Simulation summary

compound; space group; case; functional; remark; result
D022 niobium trialuminide; I4/mmm; TiAl3 prototype, Pearson symbol tI8; PBEsol + Boltzmann transport; the same calculation in r2SCAN missed its lab check; "a-axis phonon-limited resistivity at 295 K 23.5 μΩ-cm; phonon-limited electrical resistivity along c at 295 K 19.4 μΩ-cm; orientationally averaged phonon-limited resistivity at 295 K 22.0 μΩ-cm"
D022 TaPd₃; I4/mmm; -; r²SCAN + Boltzmann transport with electron-phonon scattering; this method missed its lab check; "a-axis phonon-limited resistivity at 295 K 8.87 μΩ-cm; phonon-limited electrical resistivity along c at 295 K 12.3 μΩ-cm; resistivity due to phonon scattering at T = 295 K (1/σ_avg, with σ averaged over directions) 9.78 μΩ-cm; electron mean free path at 295 K, ρλ/ρph 15.2 nm"
B2 LuAu; -; -; r²SCAN + Boltzmann transport with electron-phonon scattering; this method missed its lab check; "electron-phonon resistivity ρe-ph at T = 295 K 17.7 μΩ-cm; electron mean free path at 295 K, ρλ/ρph 6.22 nm"
MgAu₂Ga; P6₃/mmc; -; RPBE + Boltzmann transport; the same calculation in r2SCAN missed its lab check; "a-axis phonon-limited resistivity at 295 K 8.59 μΩ-cm; phonon-limited electrical resistivity along c at 295 K 29.4 μΩ-cm; orientationally averaged phonon-limited resistivity at 295 K 11.2 μΩ-cm"
B2 RuAl; Pm-3m; -; r²SCAN + SOC + Boltzmann transport; the same calculation in r2SCAN missed its lab check; "electron-phonon resistivity ρe-ph at T = 295 K 6.94 μΩ-cm; electron-phonon resistivity ρe-ph at T = 373 K 8.99 μΩ-cm; electron-phonon resistivity ρe-ph at T = 673 K 16.7 μΩ-cm"
CrB-type strontium monogermanide; Cmcm; cell edges c, a, b in order of increasing length; PBEsol + Boltzmann transport with electron-phonon scattering; the same calculation in r2SCAN missed its lab check; "a-axis phonon-limited resistivity at 295 K 39.0 μΩ-cm; b-axis phonon-limited resistivity at 295 K 82.9 μΩ-cm; phonon-limited electrical resistivity along c at 295 K 21.3 μΩ-cm; resistivity due to phonon scattering at T = 295 K (1/σ_avg, with σ averaged over directions) 35.5 μΩ-cm; electron mean free path at 295 K, ρλ/ρph 8.86 nm"
hexagonal close-packed ruthenium; -; -; r²SCAN + Boltzmann transport with electron-phonon scattering; -; "a-axis phonon-limited resistivity at 295 K 7.01 μΩ-cm; phonon-limited electrical resistivity along c at 295 K 5.39 μΩ-cm; resistivity due to phonon scattering at T = 295 K (1/σ_avg, with σ averaged over directions) 6.37 μΩ-cm; electron mean free path at 295 K, ρλ/ρph 7.24 nm"
TaH2; Fm-3m; -; r²SCAN + Boltzmann transport with electron-phonon scattering; this method missed its lab check; "electron-phonon resistivity ρe-ph at T = 295 K 21.1 μΩ-cm; electron mean free path at 295 K, ρλ/ρph 3.48 nm"